Formula	Space group	System	Theory	Remark	Spin density integrated over the atom's Voronoi cell [electrons]
4H-SiC	P63mc	Ir on Si's site, 4H polytype, charge -2, spin 3/2, on the hexagonal site of Si, about C3v symmetry, nucleus: Si with 4 C at 1.83 to 1.90 Å, 3.09 Å from the atom with the most spin, mean of 3 alike	PBEsol on HSE06 geometries	-	0.028
orthorhombic HfO2	Pca21, orthorhombic	H at an interstitial site adjacent to Hf-site Ti, charge 0, spin 1/2, about C1 symmetry, nucleus: Hf with 7 O at 2.05 to 2.30 Å, 3.37 Å from the atom with the most spin	PBEsol on HSE06 geometries	the electron may be partly the host's own	0.004